Simulation summary

Compound  Case  Method  Remark  Activation energy of non-dissociative desorption at 250 °C (Arrhenius) [eV]  Common logarithm of k_des in s⁻¹ for the molecularly adsorbed species leaving intact at 150 °C  Common logarithm of k_des in s⁻¹ for the molecularly adsorbed species leaving intact at 250 °C  Common logarithm of k_des in s⁻¹ for the molecularly adsorbed species leaving intact at 350 °C
amorphous SiO2 with 4.1 OH per nm²  trichloro(cyclopentadienyl)hafnium adsorbed on a full inhibitor layer of acetic acid (bound by AcOH + OH* → C2H3O2* + H2O; 3.4 per nm²), 1.45 nm² cell  transition-state theory on ωB97M-V//r²SCAN+rVV10  not checked against measurements; one patch of a glass that a learned potential made; the slab has a lower form; with estimated vibrations  0.95  8.1  10.3  11.8